HSE06 gives an As vacancy near the interface of Al2O3 on As-terminated GaAs(001) (3.6 Å into the GaAs from interface 1, the upper As-terminated (001) face of GaAs against Al2O3, at a site bonded to 4 Ga) (remark: one site in one model; a metastable level; includes a wider rearrangement of the stack; the defect moves or rebonds away from this site; this method missed its lab check) a defect transition level (+1/0) above EV of GaAs of 0.74 eV, an energy from the +1/0 defect transition level up to the GaAs CBM of 0.51 eV, an Et − Ev (+1/0), a-Al2O3 of 4.70 eV and a trap level (+1/0) below EC of a-Al2O3 of 0.74 eV. r2SCAN predicts that interstitial H near the HfO2/GaAs(110) interface (0.2 Å into the GaAs from interface 2, the lower (110) face of GaAs against HfO2, bonded to 1 O at charge +1, bonded to 2 Hf at charge -1) (remark: one site in one model; its depth differs with its charge; the same calculation in HSE06 missed its lab check) has a defect transition level (+1/-1) above EV of GaAs of 0.36 eV.